First-principles data

compound & symmetry & method & result \\
\hline
tetragonal AgCuTi$_{4}$ & P4/mmm & HSE06 & formation energy from the elements -0.1 eV/atom \\
HgPb4S5 & R-3m & HSE06 & calculated bandgap energy 1.0 eV \\
rhombohedral Pb$_{3}$Te$_{4}$Zn & R3m & optPBE-vdW & conduction-band effective mass 0.57 m_0 \\
Ti3In & Pm-3m & LDA & electronic density of states near the Fermi level (within about 0.2 eV) 0.985 states/eV per atom \\